First-principles data

Compound; Case; Method; Remark; Relative lowering of the 300 K lattice thermal conductivity [%]; 1/κ_defective − 1/κ_pristine at 300 K [m K/kW]
4H-SiC; substitutional Ga impurity at the Si site, 4H structure, h site of the Si sublattice, defect charge -1, 1 × 10^20 defects per cm³, scattering by free carriers omitted, mean over directions; r2SCAN + T-matrix and Boltzmann transport; "this method missed its lab check on dopants that give free carriers; the defect's scattering is probably a little low"; 50; 2.3